Computed values

r2SCAN+U gives Cu2GaGdO7Sr2 (Ima2, #46) a largest sphere-integrated spin magnetic moment of 6.88 Bohr magnetons, an avg. spin splitting (VBM − 1 eV to VBM) of 0.007 eV, an average spin splitting in the lowest 1 eV of unoccupied states of 0.001 eV and a stabilization energy of the best altermagnetic state over the best competing magnetic state of 0.0 meV per magnetic atom.

r2SCAN+U gives GdMo16O44 (P1, #1) a conduction-band density-of-states effective mass of 2.3 m0, an effective density of states at the conduction band edge at room temperature of 8.7e+19 per cm³, an energy offset of the next same-spin conduction band of 0.09 eV, an energy separation to the opposite-spin conduction band minimum of 0.07 eV, a m_h of 2.2 m0 and a DOS effective mass m*_DOS (holes) of 3.7 m0.

r²SCAN gives CaNaO6TaTi (Pc, #7) a band gap E_g neglecting spin-orbit coupling (r2SCAN) of 2.98 eV.

HSE predicts that Ca2MgFeSi4O12 (C2) has a theoretical smallest direct gap of 3.85 eV.

r²SCAN gives BaNi5 (P6/mmm) a saturation magnetization of 0.32 T and a spin polarization at E_F of -75 %.

r²SCAN gives DyCrB4 (Pbam) a plasma frequency of 0.79 eV, a square root of the mean-square Fermi velocity of 2.48 ×10⁵ m/s, an electrical resistivity times electron MFP of 201 ×10⁻¹⁶ Ω m², a minimum plasma energy ħω_p of 0.67 eV, an ω_p,max of 0.87 eV and a ρλ product along the best axis of 176 ×10⁻¹⁶ Ω m².

r²SCAN predicts that FeNi12Si3 (P4/mmm, #123) has a saturation magnetization of 0.45 T and a spin polarization at E_F of -55 %.

r²SCAN predicts that AgB2Rh5Sc2 (P4/mbm, #127) has a Sc 3d contribution to N(E_F) in states per eV per Sc atom of 0.37, a Rh 4d contribution to N(E_F) in states per eV per Rh atom of 0.53, an Ag 4d contribution to N(E_F) in states per eV per Ag atom of 0.13 and a B 2p contribution to N(E_F) in states per eV per B atom of 0.24.

r²SCAN gives L21 AlAu2Sc a number of 3d electrons per scandium atom in filled states of 2.0, a mean energy of the filled scandium 3d states measured from the Fermi level of -2.72 eV, a number of 5d electrons per gold atom in filled states of 9.6, a mean energy of the filled gold 5d states measured from the Fermi level of -5.29 eV, a number of 3p electrons per aluminum atom in filled states of 2.7 and a mean energy of the filled aluminum 3p states measured from the Fermi level of -3.61 eV.

r2SCAN+rVV10 predicts that Rb2TbTmTe4 (P2/m) has an E(VB) − E(VB−1) of 0.00 eV.

r2SCAN+rVV10 predicts that C7H6AgNO2 (Pna21) has a theoretical band gap of 2.7 eV.

r2SCAN+rVV10 predicts that Rb3Np2PuTe6 (P-31m) has a largest sphere-integrated spin magnetic moment of 5.00 Bohr magnetons.

r2SCAN+rVV10 predicts that PtS2Cl6 (P-1) has an E above hull of 61 meV/atom, an E_coh of 2.70 eV/atom, a ρ_calc of 3.53 g/cm3 and a formation energy with SOC of -0.450 eV/atom.

r2SCAN+rVV10 predicts that KCeCoSe3 (Cmcm) has a number of 3p electrons per potassium atom in filled states of 6.0, a mean energy of the filled potassium 3p states measured from the Fermi level of -14.14 eV, a number of 5d electrons per cerium atom in filled states of 2.0, a number of 4f electrons per cerium atom in filled states of 1.2, a mean energy of the filled cerium 4f states measured from the Fermi level of -0.55 eV and a number of 3d electrons per cobalt atom in filled states of 7.5.

r2SCAN+U gives SrCaFeO4 (I4mm) a Fe magnetic moment of 3.45 Bohr magnetons.

r²SCAN predicts that Sr2Pt2ZnAl (Ibam) has a number of 5d electrons per platinum atom in filled states of 9.4, a mean energy of the filled platinum 5d states measured from the Fermi level of -3.34 eV, a number of 3d electrons per zinc atom in filled states of 10, a mean energy of the filled zinc 3d states measured from the Fermi level of -7.39 eV, a number of 3p electrons per aluminum atom in filled states of 2.3 and a mean energy of the filled aluminum 3p states measured from the Fermi level of -3.72 eV.

r²SCAN predicts that PdTaTi3 (C2/m, #12) has a Ti 3d contribution to N(E_F) in states per eV per Ti atom of 0.87, a Ta 5d contribution to N(E_F) in states per eV per Ta atom of 0.56 and a Pd 4d contribution to N(E_F) in states per eV per Pd atom of 0.16.

r²SCAN gives Mg5Au2Ga5 (C2/m) a heat of formation of -0.3 eV/atom.

r²SCAN predicts that Pt4Ag3 (Cm) has a Pt 5d contribution to N(E_F) in states per eV per Pt atom of 1.12 and an Ag 4d contribution to N(E_F) in states per eV per Ag atom of 0.094.

r2SCAN+rVV10 gives C11H15ClN4O (P-1, #2) a hole effective mass along [110] of 3.1 m0, an effective mass of holes at 21° to the a-axis of 12 m0 and an effective hole mass along the ab-plane normal of 36 m0.

r²SCAN gives Ca2GaNi4Sn3 (P-4m2, #115) a volume-specific absorption cross-section σ_abs/V of a small sphere in H₂O (400–700 nm) of 28 μm²/μm³ and a volume-specific absorption cross-section σ_abs/V of a small sphere in H₂O (700–1350 nm) of 6.1 μm²/μm³.

r²SCAN gives Ag3Ga6Zn2 (R-3m, #166) a heat of formation of 0.1 eV/atom.

r2SCAN+rVV10 predicts that CrF2S6 (C2/m, #12) has a magnetization M of 0.0 μB/atom.

r²SCAN gives F3Rh (R-3c, #167) an electron mass m* in the basal (ab) plane of 3.1 m0 and a m_e* along c of 3.7 m0.

r²SCAN gives MgPd2In (P4/mmm) an average partial charge on magnesium by Bader partitioning of 1.60 e, an average partial charge on palladium by Bader partitioning of -1.04 e and an average partial charge on indium by Bader partitioning of 0.47 e.

r²SCAN predicts that Pt3Sn4U3 (I-43d, #220) has a largest sphere-integrated spin magnetic moment of 2.33 Bohr magnetons, an avg. spin splitting (VBM − 1 eV to VBM) of 0.020 eV, an average spin splitting in the lowest 1 eV of unoccupied states of 0.036 eV, a maximum spin polarisation of the current of 19 % and a stabilization energy of the best altermagnetic state over the best competing magnetic state of 4.8 meV per magnetic atom.

r²SCAN predicts that K3Cd2PdF9 (P-3m1) has a cadmium electric field gradient (V_zz) of -0.41 ×10²¹ V/m² and a quadrupole asymmetry parameter for cadmium of 0.25.

r²SCAN predicts that AlGaOY4 (Cmcm, #63) has an interband ε_2 at 0.5 eV of 25, an interband ε_2 at 0.75 eV of 37, an interband ε_2 at 1 eV of 36, an interband ε_2 at 1.25 eV of 34, an interband ε_2 at 1.5 eV of 22 and an interband ε_2 at 2 eV of 15.

r2SCAN+rVV10 predicts that Cl7In4Sc (C2/m, #12) has a mean Sc Bader volume of 9.6 Å3, a mean In Bader volume of 29.6 Å3 and a mean Cl Bader volume of 30.6 Å3.

r²SCAN gives BRe3 (Cmcm, #63) an interband ε_2 at 3 eV of 20 and an interband ε_2 at 5 eV of 17.

r2SCAN+rVV10 predicts that Na3Sr3AlSb4 (P63mc) has a number of 3p electrons per aluminum atom in filled states of 2.2, a number of 5s electrons per antimony atom in filled states of 1.7, an occupied Sb 5s band center relative to the valence band maximum of -8.62 eV, a number of 5p electrons per antimony atom in filled states of 4.6 and an occupied Sb 5p band center relative to the valence band maximum of -1.54 eV.

r2SCAN shifted to the HSE06 gap gives PdSeF6 (R-3) an index of refraction at 589 nm for light polarized perpendicular to the c-axis of 2.02 and a refractive index for 589 nm light polarised parallel to the c-axis of 2.08.